Simulation summary

Crystal & System & Theory & Remark & Mixing energy relative to isostructural InGaSe$_2$ and InAlSe$_2$ sheets [meV per atom] \\
\hline
In$_3$Al$_2$GaSe$_6$ & ultrathin sheet & SevenNet-0 (machine-learned potential) & doubtful: the cell and its end members may not have kept one structure & -3.050 \\
In3AlGa2Se6 & sheet & PET-MAD-S 1.6 (machine-learned potential) & doubtful: the cell and its end members may not have kept one structure & -3.522 \\